Au(110) slab [#229], 4.6 Å film by GGA-PBEsol => mean distance to the nearest neighbour 2.806 Å, distance between the film's outermost nuclei 2.332 Å, shortest distance between two atoms 2.806 Å
MoSiC2 [P63mc], (11-20) surface, 6.2 Å film by GGA-PBEsol => mean distance to the nearest neighbour 1.870 Å, distance between the film's outermost nuclei 4.942 Å, shortest distance between two atoms 1.794 Å